DFT results

At the r2SCAN level, Fe$_{3}$Ni$_{9}$Zn$_{2}$P$_{7}$ (P$\bar{6}$) shows a largest site-resolved magnetic moment of 1.79 μ_B, a saturation magnetic polarisation J$_{s}$ of 0.00 T, a Fermi-level spin polarization magnitude of 0.00 % and an energy change from FM to the most stable non-FM ordering of -54 meV per magnetic atom.
At the r2SCAN level, NaRuO$_{3}$ (P$\bar{3}$1c) shows a largest site-resolved magnetic moment of 1.42 μ_B and a saturation magnetic polarisation J$_{s}$ of 0.00 T.
At the HSE06 level, LaV$_{15}$F$_{48}$ (R$\bar{3}$) (remark: the magnetic order is undecided) shows a largest site-resolved magnetic moment of 1.55 μ_B, a saturation magnetic polarisation J$_{s}$ of 0.34 T and an energy change from FM to the most stable non-FM ordering of -1 meV per magnetic atom.
According to r2SCAN, SrNb$_{7}$Mo$_{2}$NS$_{17}$ (Cm) has a largest site-resolved magnetic moment of 0.29 μ_B, a saturation magnetic polarisation J$_{s}$ of 0.00 T, a Fermi-level spin polarization magnitude of 0.00 % and an energy change from FM to the most stable non-FM ordering of -4 meV per magnetic atom.
At the r2SCAN level, Mn$_{11}$Fe$_{2}$Co$_{25}$ (P$\bar{1}$) shows a largest site-resolved magnetic moment of 3.35 μ_B, a saturation magnetic polarisation J$_{s}$ of 2.34 T, a Fermi-level spin polarization magnitude of 42 % and an energy change from FM to the most stable non-FM ordering of 27 meV per magnetic atom.
According to r2SCAN, V9S16 (C2/m) (remark: the magnetic order is undecided) has a largest site-resolved magnetic moment of 1.60 μ_B, a saturation magnetic polarisation J$_{s}$ of 0.27 T, a Fermi-level spin polarization magnitude of 100 % and an energy change from FM to the most stable non-FM ordering of 3 meV per magnetic atom.
According to r2SCAN, CoIrAl$_{2}$ (Fm$\bar{3}$m) has a largest site-resolved magnetic moment of 0.93 μ_B, a saturation magnetic polarisation J$_{s}$ of 0.00 T, a Fermi-level spin polarization magnitude of 0.00 % and an energy change from FM to the most stable non-FM ordering of -64 meV per magnetic atom.
According to r2SCAN, layered perovskite Sr$_{2}$RuO$_{4}$ (I4/mmm) (remark: the magnetic order is undecided) has a largest site-resolved magnetic moment of 1.09 μ_B, a saturation magnetic polarisation J$_{s}$ of 0.24 T, a Fermi-level spin polarization magnitude of 99 % and an energy change from FM to the most stable non-FM ordering of 2 meV per magnetic atom.